Simulation summary

Q: What does PET-OMAD-S (machine-learned potential) give for the TiSb2 (101) surface [No. 140] (t_film = 8.7 Å)?
A: The surface energy is 0.99 J/m2.

Task: estimate the DFT (PBE) result for the orthorhombic WP (100) surface (t_film = 8.5 Å).
Answer: surface energy 2.24 J/m2

Q: What does MACE-MPA-0 (machine-learned potential) give for Mg2HfGeO6 [No. 8] (remark: doubtful: it relaxed to a cell whose proportions differ from the given one's by over 8%)?
A: The shear modulus (Hill average) is 42.96 GPa, the Young's modulus (Hill average) is 115.2 GPa, the highest zone-centre vibration of the computed cell is 727.6 cm⁻¹, the energy of mixing from MgGeO3 and MgHfO3 in the C2/m structure is 36.00 meV/atom, the Poisson's ratio (Hill average) is 0.342 and the longitudinal speed of sound in a polycrystal is 5.690 km/s.

Task: estimate the DFT (r2SCAN) result for a neutral O interstitial in CuIn2O4 [Fd-3m] (28-atom cell, from the pure elements) (remark: doubtful: it includes the strain energy of another functional's geometry).
Answer: defect formation energy 0.75 eV

Q: What does DFT (PBE) give for the CaCd2As2 (11-20) surface [No. 164] (t_film = 4.5 Å)?
A: The electron affinity is 3.65 eV.

Q: What does AM05 give for SiSe2 [No. 122] (remark: doubtful: it includes the strain energy of another functional's geometry)?
A: The energy of formation is -0.43 eV/atom.
Experimentally, SiSe2 (phase not stated) has a formation enthalpy of -177.6 kJ/mol (single crystal, 298.15 K, fluorine combustion calorimetry).

Task: estimate the PBE+D3 result for Si2GeN4 [No. 11] (remark: doubtful: it includes the strain energy of another functional's geometry).
Answer: energy of formation -0.81 eV/atom

Q: What does DFT (r2SCAN) give for ordered Sn0.5Si0.5O2 [No. 30]?
A: The hole mass (harmonic mean over directions) is 1.924 m_e.